Relaxed structures from a DFT study of interstitial O near the interface of Al2O3 on Al0.25Ga0.75N(0001)

They can include metastable forms and reference structures, such as a clean host or a free molecule. Learned potentials proposed many of the starting structures, and made any amorphous part.

A periodic cell (Al71Ga56H4N75O80, charge +1, net moment 1 μB), relaxed in r2SCAN:
286
Lattice="11.4785 0 0 -0.4415 11.47 0 -0.3357 -0.4538 23.5157" pbc="T T T"
N 3.477 0.891 0.013
N 5.554 3.182 0.028
N 8.72 2.397 0.143
N 2.516 4.004 0.12
N 10.937 4.796 0.101
N 7.818 5.504 0.068
N 6.906 8.627 0.147
N 0.785 10.091 0.059
N 0.345 1.685 0.198
N 4.669 6.299 0.156
N 3.931 9.336 0.243
N 6.521 0.179 0.308
N 1.707 7.086 0.27
N 10.021 7.846 0.317
N 9.101 10.921 0.325
Ga 7.326 3.708 0.624
Al 5.155 1.466 0.717
Ga 2.173 2.184 0.715
Ga 10.473 3.014 0.729
Ga 4.308 4.48 0.747
Ga 6.484 6.806 0.692
Ga 2.548 10.627 0.747
Ga 1.206 5.259 0.795
Ga 9.564 6.003 0.782
Al 3.458 7.583 0.822
Ga 0.331 8.355 0.847
Al 5.644 9.852 0.841
Ga 10.945 11.339 0.795
Al 8.27 0.714 0.86
Ga 8.648 9.09 0.885
N 7.383 3.693 2.649
N 6.43 6.883 2.619
N 5.154 1.405 2.669
N 2.143 2.176 2.697
N 10.511 2.969 2.716
N 4.313 4.506 2.72
N 3.357 7.577 2.714
N 5.634 9.922 2.732
N 2.527 10.675 2.714
N 10.936 11.371 2.744
N 8.234 0.682 2.762
N 1.221 5.304 2.755
N 9.573 5.995 2.75
N 0.354 8.301 2.794
N 8.705 9.083 2.811
Ga 7.714 5.535 3.103
Ga 8.736 2.473 3.231
Al 6.482 0.2 3.327
Al 3.428 0.934 3.325
Ga 0.37 1.688 3.348
Ga 5.625 3.202 3.304
Ga 2.545 3.983 3.333
Ga 4.717 6.313 3.332
Ga 3.846 9.374 3.329
Ga 10.933 4.754 3.386
Al 1.654 7.049 3.366
Ga 10.031 7.78 3.381
Ga 6.92 8.606 3.381
Ga 0.791 10.106 3.386
Ga 9.164 10.874 3.377
N 7.363 5.803 4.936
N 6.523 0.221 5.236
N 3.402 0.895 5.248
N 0.329 1.697 5.311
O 8.887 2.309 5.321
N 5.681 3.193 5.274
N 2.606 3.963 5.29
N 11.039 4.65 5.349
N 4.701 6.374 5.296
N 1.633 7.038 5.271
N 10.023 7.799 5.345
N 6.947 8.679 5.343
N 3.818 9.411 5.289
N 0.821 10.118 5.338
N 9.197 10.795 5.337
N 8.306 5.068 5.556
Ga 5.149 1.428 5.912
Ga 2.117 2.194 5.947
Ga 4.367 4.537 5.883
Al 6.378 6.992 5.889
Ga 3.367 7.618 5.921
Ga 0.338 8.333 5.945
Al 8.726 9.049 5.935
Ga 5.588 9.922 5.919
Al 2.537 10.639 5.925
Ga -0.076 -0.099 5.97
Ga 8.286 0.515 5.963
Al 10.574 2.934 5.965
Ga 7.414 3.495 5.997
Ga 1.305 5.237 5.956
Ga 9.852 6.014 6.056
N 4.301 4.493 7.825
N 6.554 6.806 7.755
N 8.767 9.084 7.831
N 2.573 10.608 7.826
N -0.047 -0.059 7.925
N 8.3 0.686 7.885
N 5.164 1.439 7.858
N 2.07 2.227 7.925
N 10.505 2.89 7.858
N 7.457 3.632 7.907
N 1.285 5.218 7.934
N 3.438 7.628 7.873
N 0.361 8.316 7.894
N 5.587 9.88 7.867
N 9.696 6.017 7.96
Ga 7.875 5.513 8.427
Ga 4.773 6.301 8.411
Ga 6.974 8.619 8.447
Ga 6.501 0.189 8.525
Ga 3.4 0.916 8.526
Al 8.781 2.412 8.512
Ga 5.626 3.221 8.47
Al 2.601 3.965 8.488
Ga 1.69 7.05 8.525
Al 3.859 9.38 8.483
Ga 9.217 10.861 8.523
Al 0.35 1.675 8.556
Ga 10.957 4.696 8.559
Ga 10.086 7.809 8.56
Ga 0.824 10.09 8.552
N 4.786 6.277 10.326
N 8.8 2.446 10.378
N 5.619 3.265 10.391
N 2.676 3.975 10.395
N 7.83 5.526 10.389
N 6.951 8.692 10.375
N 3.866 9.412 10.375
N 6.472 0.202 10.475
N 3.381 0.887 10.49
N 0.32 1.673 10.499
N 10.905 4.675 10.512
N 1.706 7.026 10.493
N 10.079 7.764 10.49
N 0.865 10.041 10.512
N 9.227 10.875 10.459
Ga 7.425 3.711 10.924
Ga 1.264 5.196 10.915
Al 4.402 4.563 10.994
Ga 6.524 6.853 10.959
Ga 3.511 7.593 10.982
Ga 8.755 9.102 11.027
Al 5.606 9.899 10.998
Ga 8.29 0.666 11.096
Ga 5.133 1.51 11.052
Ga 2.1 2.227 11.082
Al 10.481 2.913 11.079
Al 2.566 10.596 11.127
Ga -0.045 -0.191 11.2
Ga 9.554 6 11.179
Ga 0.359 8.256 11.175
H 8.311 0.643 12.627
O 4.764 4.77 12.746
O 1.196 4.992 12.739
O 6.617 7.332 12.723
O 5.354 9.893 12.734
O 7.353 3.361 12.754
O 3.887 7.466 12.78
O 9.073 8.96 12.842
O 4.739 2.033 12.857
O 10.421 2.966 12.894
O 2.605 10.784 12.919
O 1.876 2.426 12.993
O 9.015 6.096 13.006
O -0.234 10.724 12.997
O 0.249 7.875 13.066
Al 5.702 3.396 13.63
Al 8.169 7.635 13.569
Al 0.524 3.572 13.69
Al 5.337 8.275 13.702
Al 8.77 2.848 13.764
Al 3.997 6.021 13.812
Al 0.851 6.374 13.802
Al 4.184 10.718 13.834
Al 3.322 2.178 13.998
Al 10.583 9.191 13.967
Al 1.148 11.166 14.199
O 8.689 1.275 14.627
O -0.352 5.333 14.594
O 2.419 6.176 14.667
O 5.542 0.4 14.814
O 4.146 3.565 14.837
Al 9.345 5.694 14.802
O 6.973 8.553 14.757
O 5.117 6.763 14.919
O 4.254 9.293 14.868
O 3.089 0.706 15.007
O 9.615 7.59 14.988
O 0.435 0.807 15.062
O 6.69 2.915 15.087
O 9.037 3.944 15.068
O 0.754 9.657 15.127
O 9.478 10.189 15.131
Al 10.166 0.444 15.269
Al 7.042 1.086 15.437
O 0.884 3.355 15.418
O 7.534 5.849 15.519
Al 8 9.545 15.851
Al 6.517 7.228 16.017
Al 7.5 4.139 16.185
Al -0.107 4.741 16.338
Al 4.506 0.76 16.353
Al 2.359 6.362 16.432
O 7.261 11.013 16.414
Al 0.554 1.929 16.558
Al 4.347 3.877 16.584
Al 4.034 9.033 16.559
O 2.517 8.11 16.742
O 10.309 1.279 16.791
O 9.754 5.689 16.819
Al 0.994 9.121 16.778
O 0.739 6.153 16.873
Al 9.654 7.472 16.907
O 6.143 1.349 17.035
O 7.991 8.165 16.982
O 3.81 2.28 17.121
O 5.927 4.437 17.225
O 5.31 7.944 17.223
O 3.268 5.125 17.3
O 10.811 8.779 17.299
O 3.946 10.667 17.294
O -0.215 3.413 17.553
O 8.481 3.708 17.672
Al 7.152 0.302 17.934
O 1.513 1.33 17.997
Al 9.603 2.39 17.953
O 1.567 9.815 18.367
Al 9.075 5.252 18.556
O 8.474 1.118 18.658
Al 3.246 2.235 18.794
O 9.721 7.115 18.863
Al 5.059 7.585 18.944
Al 5.88 4.549 19.045
Al 10.274 9.217 18.967
Al 1.516 -0.079 19.104
O 5.891 10.713 19.085
O 2.091 3.594 19.201
Al 2.908 5.223 19.235
O 8.678 10.028 19.189
Al 4.076 10.577 19.211
O -0.636 10.929 19.18
Al 0.27 3.36 19.335
O 4.637 5.923 19.322
O 3.737 8.737 19.264
O 1.675 6.569 19.352
O 3.391 0.532 19.471
O 10.547 2.064 19.484
O 4.778 3.191 19.519
O 10.633 4.84 19.511
Al 1.939 8.372 19.521
Al 9.839 0.393 19.555
O 7.517 5.131 19.568
Al -0.187 6.58 19.692
Al 7.104 9.61 19.7
O 6.496 8.015 19.791
O 0.11 8.436 19.952
O 1.571 -0.341 21.022
O 6.697 1.992 21.226
O 0.531 3.514 21.219
O 3.013 5.037 21.157
O 3.976 10.539 21.191
O 9.288 0.528 21.287
O 2.037 8.589 21.343
O 3.39 2.207 21.427
Al 5.204 2.851 21.39
O 5.777 4.675 21.412
Al 3.171 0.381 21.541
O 8.913 3.769 21.468
Al 7.572 5.05 21.489
O 10.81 6.294 21.459
O 7.224 9.691 21.472
O 8.002 6.844 21.599
O 4.812 7.567 21.578
O 10.006 9.199 21.616
Al 0.46 9.517 21.619
Al 8.325 2.034 21.748
Al 2.221 3.554 21.748
Al 10.577 4.467 21.684
Al 6.613 8.008 21.723
Al 4.443 5.819 21.8
Al 3.659 8.928 21.891
Al 9.613 7.462 22.002
Al 8.734 10.396 22.016
H 0.006 1.21 22.691
H 6.214 -0.289 22.797
H 1.328 6.651 22.764

A periodic cell (Al71Ga56H4N75O80, charge +2), relaxed in r2SCAN:
286
Lattice="11.4785 0 0 -0.4415 11.47 0 -0.3357 -0.4538 23.5157" pbc="T T T"
N 3.474 0.885 0.011
N 5.549 3.173 0.037
N 8.721 2.388 0.141
N 2.516 4.001 0.118
N 10.937 4.793 0.097
N 7.816 5.494 0.109
N 0.785 10.086 0.058
N 0.346 1.681 0.191
N 4.676 6.295 0.171
N 6.907 8.617 0.159
N 3.93 9.331 0.243
N 6.519 0.171 0.304
N 1.709 7.081 0.272
N 10.022 7.84 0.32
N 9.104 10.914 0.32
Ga 7.32 3.684 0.601
Al 5.15 1.455 0.708
Ga 2.173 2.18 0.705
Ga 10.476 3.009 0.713
Ga 4.306 4.473 0.743
Ga 6.485 6.802 0.693
Ga 2.546 10.622 0.74
Al 8.269 0.701 0.846
Ga 1.206 5.254 0.786
Ga 9.574 6.001 0.772
Al 3.457 7.581 0.82
Ga 0.334 8.352 0.841
Al 5.641 9.847 0.835
Ga 10.947 11.335 0.786
Ga 8.652 9.087 0.88
N 5.149 1.391 2.665
N 2.142 2.173 2.692
N 10.512 2.967 2.708
N 7.374 3.662 2.655
N 4.31 4.502 2.723
N 6.45 6.87 2.658
N 3.361 7.569 2.718
N 5.634 9.914 2.73
N 2.526 10.668 2.711
N 10.938 11.37 2.739
N 8.233 0.668 2.753
N 1.213 5.301 2.754
N 9.56 5.991 2.764
N 0.354 8.296 2.794
N 8.71 9.082 2.809
Ga 7.716 5.491 2.998
Ga 8.745 2.449 3.202
Al 6.48 0.194 3.318
Al 3.422 0.926 3.318
Ga 0.372 1.685 3.34
Ga 5.606 3.183 3.291
Ga 2.537 3.978 3.326
Ga 4.711 6.304 3.33
Ga 3.844 9.371 3.326
Ga 10.93 4.749 3.374
Al 1.654 7.045 3.361
Ga 10.034 7.784 3.376
Ga 6.93 8.622 3.376
Ga 0.791 10.104 3.381
Ga 9.17 10.873 3.37
N 7.307 5.76 4.96
N 6.525 0.227 5.23
N 3.397 0.894 5.243
N 0.326 1.706 5.305
O 8.883 2.321 5.311
N 5.667 3.189 5.262
N 2.585 3.97 5.286
N 10.976 4.666 5.347
N 4.728 6.365 5.298
N 1.634 7.034 5.268
N 10.017 7.806 5.344
N 6.963 8.697 5.337
N 3.823 9.406 5.287
N 0.82 10.12 5.334
N 9.204 10.805 5.332
N 8.223 5.119 5.549
Ga 5.138 1.42 5.91
Ga 2.113 2.194 5.948
Ga 4.351 4.529 5.887
Al 6.354 7.063 5.916
Ga 3.366 7.618 5.924
Ga 0.345 8.341 5.946
Al 8.737 9.069 5.943
Ga 5.585 9.937 5.921
Al 2.536 10.638 5.925
Ga -0.07 -0.092 5.972
Ga 8.286 0.504 5.965
Al 10.574 2.933 5.97
Ga 7.406 3.42 5.966
Ga 1.285 5.241 5.958
Ga 9.853 6.05 6.09
N 4.299 4.5 7.821
N 6.556 6.822 7.755
N 8.77 9.096 7.833
N 2.575 10.613 7.822
N -0.045 -0.052 7.923
N 8.301 0.699 7.88
N 5.169 1.448 7.851
N 2.072 2.232 7.921
N 10.51 2.897 7.856
N 7.473 3.661 7.859
N 1.277 5.222 7.928
N 3.439 7.631 7.868
N 0.361 8.32 7.891
N 5.59 9.888 7.863
N 9.689 6.025 7.971
Ga 4.77 6.306 8.418
Ga 6.502 0.197 8.529
Ga 3.402 0.921 8.528
Al 8.788 2.424 8.506
Ga 5.627 3.232 8.46
Al 2.598 3.969 8.49
Ga 7.87 5.534 8.451
Ga 1.689 7.055 8.529
Ga 6.98 8.639 8.462
Al 3.86 9.386 8.485
Ga 9.222 10.873 8.531
Al 0.355 1.679 8.562
Ga 10.957 4.699 8.571
Ga 10.088 7.824 8.574
Ga 0.827 10.096 8.556
N 4.788 6.283 10.326
N 8.799 2.459 10.367
N 5.627 3.272 10.376
N 2.678 3.981 10.393
N 7.829 5.534 10.395
N 6.952 8.7 10.381
N 3.868 9.417 10.372
N 6.474 0.208 10.473
N 3.382 0.893 10.486
N 0.321 1.68 10.499
N 10.905 4.683 10.514
N 1.707 7.031 10.491
N 10.08 7.772 10.495
N 0.865 10.046 10.511
N 9.227 10.884 10.461
Ga 7.427 3.718 10.933
Ga 1.267 5.201 10.922
Al 4.405 4.567 10.995
Ga 6.521 6.862 10.97
Ga 3.512 7.6 10.987
Ga 8.756 9.112 11.039
Al 5.605 9.906 11.005
Ga 8.29 0.677 11.096
Ga 5.135 1.517 11.05
Ga 2.101 2.232 11.087
Al 10.481 2.919 11.083
Al 2.567 10.601 11.128
Ga -0.044 -0.185 11.208
Ga 9.557 6.009 11.191
Ga 0.362 8.263 11.184
H 8.316 0.665 12.625
O 4.77 4.773 12.743
O 1.2 4.995 12.741
O 6.618 7.34 12.727
O 5.351 9.901 12.738
O 4.741 2.038 12.849
O 7.354 3.362 12.753
O 3.89 7.469 12.78
O 9.075 8.962 12.848
O 10.419 2.968 12.893
O 2.603 10.784 12.915
O 1.876 2.429 12.993
O 9.014 6.097 13.007
O -0.234 10.725 12.998
O 0.251 7.874 13.066
Al 5.703 3.396 13.633
Al 8.171 7.638 13.578
Al 0.521 3.577 13.694
Al 5.337 8.283 13.709
Al 8.769 2.845 13.769
Al 4.002 6.024 13.813
Al 0.856 6.375 13.808
Al 4.178 10.727 13.841
Al 3.323 2.176 13.996
Al 10.586 9.189 13.977
Al 1.149 11.163 14.202
O 8.694 1.271 14.628
O -0.349 5.33 14.592
O 2.424 6.175 14.668
O 5.548 0.404 14.814
O 4.15 3.562 14.833
Al 9.349 5.692 14.803
O 6.975 8.557 14.762
O 5.119 6.767 14.92
O 4.252 9.297 14.869
O 3.099 0.697 14.999
O 9.619 7.589 14.988
O 0.441 0.804 15.07
O 6.699 2.913 15.082
O 9.042 3.944 15.069
O 0.754 9.651 15.126
O 9.481 10.188 15.138
Al 10.171 0.442 15.275
Al 7.048 1.084 15.441
O 0.886 3.354 15.421
O 7.539 5.851 15.517
Al 8.001 9.548 15.858
Al 6.52 7.228 16.019
Al 7.504 4.14 16.181
Al -0.103 4.741 16.34
Al 4.513 0.759 16.354
Al 2.363 6.362 16.434
O 7.263 11.015 16.421
Al 0.556 1.931 16.562
Al 4.344 3.875 16.579
Al 4.037 9.033 16.56
O 2.522 8.108 16.747
O 10.312 1.281 16.796
O 9.757 5.687 16.82
Al 0.996 9.117 16.778
O 0.74 6.157 16.869
Al 9.657 7.47 16.907
O 6.145 1.352 17.037
O 7.994 8.165 16.986
O 3.809 2.278 17.116
O 5.926 4.437 17.214
O 5.313 7.944 17.226
O 3.267 5.121 17.304
O 10.813 8.775 17.301
O 3.95 10.666 17.298
O -0.212 3.416 17.559
O 8.479 3.709 17.674
Al 7.15 0.303 17.939
O 1.517 1.336 18.007
Al 9.601 2.39 17.956
O 1.57 9.813 18.368
Al 9.077 5.251 18.554
O 8.473 1.118 18.664
Al 3.236 2.228 18.786
O 9.721 7.107 18.868
Al 5.061 7.581 18.944
Al 5.879 4.546 19.026
Al 10.277 9.217 18.965
Al 1.517 -0.083 19.105
O 5.893 10.711 19.089
O 2.094 3.592 19.215
Al 2.91 5.221 19.236
O 8.681 10.024 19.204
Al 4.078 10.574 19.21
O -0.635 10.928 19.176
Al 0.272 3.353 19.337
O 4.641 5.919 19.327
O 3.741 8.733 19.274
O 1.675 6.565 19.354
O 3.393 0.53 19.476
O 10.544 2.063 19.488
O 4.781 3.191 19.516
O 10.629 4.833 19.528
Al 1.941 8.368 19.519
Al 9.841 0.391 19.554
O 7.511 5.127 19.566
Al -0.185 6.579 19.693
Al 7.103 9.605 19.702
O 6.497 8.007 19.798
O 0.11 8.435 19.953
O 1.571 -0.345 21.023
O 6.694 1.988 21.235
O 0.53 3.505 21.225
O 3.015 5.037 21.166
O 3.979 10.536 21.195
O 9.29 0.524 21.289
O 2.036 8.582 21.345
O 3.395 2.205 21.431
Al 5.201 2.848 21.372
O 5.779 4.669 21.434
Al 3.172 0.378 21.532
O 8.906 3.768 21.476
Al 7.568 5.043 21.468
O 10.815 6.294 21.463
O 7.222 9.681 21.479
O 7.999 6.829 21.613
O 4.815 7.561 21.59
O 10.007 9.19 21.621
Al 0.461 9.511 21.612
Al 8.327 2.027 21.739
Al 2.223 3.55 21.74
Al 10.577 4.467 21.666
Al 6.612 7.999 21.722
Al 4.446 5.814 21.805
Al 3.659 8.924 21.885
Al 9.614 7.456 22
Al 8.735 10.389 22.008
H 0.009 1.205 22.684
H 6.208 -0.298 22.792
H 1.332 6.649 22.766

A periodic cell (Al71Ga56H4N75O80, charge +2), relaxed in r2SCAN:
286
Lattice="11.4785 0 0 -0.4415 11.47 0 -0.3357 -0.4538 23.5157" pbc="T T T"
N 0.79 10.081 0.049
N 2.523 3.99 0.107
N 10.937 4.78 0.101
N 7.841 5.492 0.058
N 0.363 1.673 0.199
N 8.729 2.382 0.154
N 4.707 6.295 0.19
N 6.924 8.571 0.18
N 3.946 9.325 0.24
N 6.551 0.12 0.29
N 1.729 7.068 0.269
N 10.034 7.837 0.315
N 9.113 10.914 0.327
N 5.599 3.145 0.602
Al 5.156 1.329 0.714
Ga 2.186 2.168 0.72
Ga 10.486 2.992 0.748
Ga 7.445 3.736 0.71
Ga 2.549 10.604 0.737
Ga 4.256 4.525 0.78
Ga 1.202 5.246 0.795
Ga 9.575 6.001 0.8
Ga 6.539 6.753 0.779
Al 3.475 7.577 0.833
Ga 0.347 8.342 0.836
Ga 10.953 11.328 0.8
Al 8.282 0.702 0.883
Ga 8.666 9.083 0.892
Al 5.668 9.802 0.852
N 5.135 1.226 2.64
N 2.161 2.159 2.704
N 10.514 2.954 2.71
Ga 5.618 3.125 2.71
N 7.445 3.727 2.74
N 6.521 6.778 2.741
N 3.39 7.551 2.725
N 5.66 9.853 2.743
N 2.528 10.64 2.705
N 10.943 11.364 2.747
N 8.229 0.672 2.768
N 4.282 4.517 2.766
N 1.232 5.287 2.756
N 9.609 6.006 2.76
N 0.387 8.289 2.78
N 8.724 9.082 2.813
Al 6.511 0.127 3.346
Al 3.411 0.888 3.333
Ga 3.858 9.353 3.335
Ga 0.366 1.686 3.351
Ga 8.742 2.453 3.374
Ga 2.537 3.965 3.358
Ga 10.942 4.737 3.376
Ga 7.837 5.506 3.374
Ga 4.751 6.298 3.364
Al 1.675 7.033 3.366
Ga 10.069 7.799 3.372
Ga 6.96 8.559 3.399
Ga 0.79 10.093 3.384
Ga 9.164 10.88 3.391
O 5.473 2.647 4.782
N 6.547 0.094 5.252
N 3.35 0.839 5.26
N 0.328 1.716 5.314
N 8.799 2.462 5.339
N 2.544 3.976 5.317
N 10.922 4.7 5.345
N 7.859 5.601 5.332
N 4.789 6.409 5.325
N 1.661 7.03 5.272
N 10.044 7.851 5.327
N 3.832 9.405 5.296
N 0.799 10.108 5.335
N 9.173 10.842 5.347
N 7.012 8.548 5.354
N 5.762 3.663 5.526
Ga 9.652 6.063 5.942
Al 6.546 6.824 5.935
Ga 3.399 7.628 5.931
Ga 0.343 8.319 5.944
Al 8.747 9.089 5.938
Ga 5.646 9.787 5.932
Al 2.498 10.583 5.94
Ga 11.387 -0.086 5.967
Ga 8.294 0.663 5.954
Ga 5.094 1.064 5.971
Ga 2.098 2.188 5.97
Al 10.536 2.946 5.963
Ga 7.644 3.825 6.017
Ga 4.18 4.712 5.97
Ga 1.2 5.26 5.964
N 5.169 1.444 7.832
N 6.543 6.812 7.815
N 8.761 9.099 7.832
N 2.569 10.606 7.832
N -0.052 -0.051 7.923
N 8.293 0.705 7.901
N 2.067 2.229 7.935
N 10.512 2.903 7.87
N 7.48 3.715 7.93
N 4.265 4.524 7.877
N 1.255 5.228 7.933
N 9.634 6.02 7.878
N 3.43 7.633 7.878
N 0.354 8.316 7.889
N 5.587 9.87 7.873
Ga 5.642 3.245 8.432
Ga 6.523 0.18 8.528
Ga 3.385 0.919 8.536
Al 8.78 2.433 8.501
Al 2.56 3.97 8.51
Ga 10.914 4.721 8.529
Ga 7.862 5.559 8.514
Ga 4.77 6.34 8.451
Ga 1.68 7.056 8.527
Ga 10.07 7.802 8.529
Ga 6.978 8.625 8.467
Al 3.857 9.381 8.493
Ga 9.207 10.878 8.519
Al 0.338 1.683 8.562
Ga 0.805 10.092 8.554
N 8.79 2.458 10.373
N 5.613 3.268 10.36
N 2.66 3.979 10.404
N 7.822 5.543 10.442
N 4.774 6.289 10.351
N 6.945 8.699 10.391
N 3.859 9.415 10.378
N 6.465 0.205 10.472
N 3.376 0.891 10.487
N 0.312 1.679 10.502
N 10.885 4.697 10.491
N 1.698 7.032 10.491
N 10.069 7.764 10.466
N 0.852 10.047 10.508
N 9.219 10.883 10.459
Ga 7.416 3.715 10.922
Ga 1.243 5.206 10.908
Ga 5.131 1.516 11.038
Al 4.394 4.564 10.987
Ga 6.508 6.867 10.988
Ga 3.493 7.604 10.997
Ga 8.754 9.107 11.025
Al 5.598 9.905 11.007
Ga 8.287 0.676 11.085
Ga 2.089 2.229 11.083
Al 10.474 2.93 11.064
Al 2.555 10.596 11.119
Ga -0.056 -0.185 11.204
Ga 9.557 6.016 11.194
Ga 0.346 8.262 11.164
H 8.299 0.664 12.618
O 7.352 3.363 12.746
O 4.777 4.776 12.732
O 1.188 4.997 12.731
O 6.599 7.341 12.744
O 5.335 9.904 12.739
O 4.742 2.033 12.841
O 3.874 7.472 12.792
O 9.068 8.957 12.839
O 10.423 2.98 12.88
O 2.585 10.773 12.903
O 1.873 2.426 12.993
O 9.019 6.114 13.009
O -0.249 10.725 12.999
O 0.244 7.878 13.053
Al 5.705 3.397 13.614
Al 8.156 7.643 13.577
Al 8.777 2.853 13.746
Al 0.524 3.577 13.68
Al 5.319 8.292 13.711
Al 4.002 6.018 13.81
Al 0.857 6.383 13.792
Al 4.158 10.736 13.834
Al 3.326 2.172 13.98
Al 10.574 9.181 13.969
Al 1.142 11.151 14.187
O 8.699 1.282 14.614
O -0.343 5.352 14.599
O 2.418 6.172 14.666
O 5.563 0.399 14.802
O 4.142 3.576 14.801
Al 9.36 5.711 14.785
O 6.965 8.57 14.765
O 5.107 6.77 14.928
O 4.234 9.307 14.869
O 3.116 0.674 14.967
O 9.05 3.956 15.049
O 9.631 7.606 14.989
O 0.441 0.8 15.068
O 6.695 2.919 15.074
O 0.752 9.649 15.128
O 9.476 10.189 15.132
Al 10.166 0.44 15.26
Al 7.054 1.095 15.429
O 0.869 3.356 15.411
O 7.556 5.876 15.477
Al 7.998 9.552 15.857
Al 6.518 7.234 16.009
Al 7.523 4.16 16.137
Al 4.529 0.746 16.322
Al -0.109 4.746 16.336
Al 2.356 6.36 16.43
O 7.272 11.027 16.417
Al 0.53 1.934 16.538
Al 4.349 3.883 16.538
Al 4.028 9.035 16.557
O 10.296 1.282 16.786
O 9.753 5.697 16.821
O 2.514 8.107 16.755
Al 0.991 9.123 16.781
O 0.743 6.143 16.894
Al 9.659 7.481 16.9
O 6.142 1.355 17.03
O 3.794 2.272 17.03
O 7.995 8.166 16.983
O 5.934 4.499 17.122
O 5.317 7.962 17.22
O 3.265 5.108 17.29
O 10.811 8.785 17.312
O 3.944 10.674 17.294
O -0.215 3.411 17.554
O 8.469 3.718 17.657
Al 7.151 0.305 17.93
O 1.518 1.316 17.976
Al 9.592 2.395 17.952
O 1.573 9.823 18.372
Al 9.074 5.263 18.549
Al 3.114 2.186 18.635
O 8.458 1.137 18.672
Al 5.898 4.628 18.904
O 9.722 7.119 18.874
Al 5.065 7.607 18.938
Al 10.258 9.204 18.983
Al 1.497 -0.094 19.117
O 5.887 10.728 19.092
O 2.093 3.576 19.198
Al 2.924 5.216 19.215
O 8.663 10.036 19.204
Al 4.07 10.586 19.201
O -0.649 10.924 19.193
O 4.801 3.242 19.331
Al 0.257 3.369 19.34
O 4.653 5.937 19.284
O 3.739 8.743 19.267
O 1.685 6.558 19.36
O 3.394 0.575 19.472
O 10.552 2.057 19.479
O 10.621 4.836 19.514
Al 1.944 8.365 19.52
Al 9.823 0.394 19.561
O 7.497 5.134 19.554
Al -0.182 6.576 19.695
Al 7.09 9.62 19.723
O 6.496 8.019 19.801
O 0.118 8.434 19.954
O 1.587 -0.328 21.016
Al 5.196 2.88 21.026
O 3.046 5.029 21.141
O 0.55 3.519 21.216
O 3.981 10.539 21.174
O 9.249 0.527 21.288
O 6.621 1.982 21.327
O 2.045 8.593 21.341
O 5.754 4.609 21.445
Al 3.203 0.393 21.523
O 3.521 2.251 21.466
O 8.895 3.745 21.457
Al 7.559 5.029 21.494
O 10.813 6.281 21.46
O 7.215 9.674 21.499
O 8.001 6.819 21.596
O 4.819 7.545 21.589
O 10.001 9.19 21.607
Al 0.467 9.517 21.613
Al 2.25 3.555 21.737
Al 10.573 4.452 21.688
Al 6.619 7.983 21.741
Al 8.291 2.024 21.773
Al 4.46 5.801 21.834
Al 3.67 8.923 21.882
Al 9.614 7.449 21.999
Al 8.732 10.388 22.021
H 0.023 1.2 22.692
H 6.264 -0.368 22.781
H 1.354 6.636 22.763
N 3.143 0.42 23.499
